Calculated properties

Formula & Space group & System & Theory & DOS near E_F (about ±0.2 eV) [states/eV per atom] & Spin polarization near the Fermi level [%] & Maximum site-projected spin moment [μB] \\
\hline
L12 TiCo3 & Pm-3m, #221 & (111) surface plane, 10.2 Å thin film & GGA-PBEsol & 1.181 & -53.65 & 1.298 \\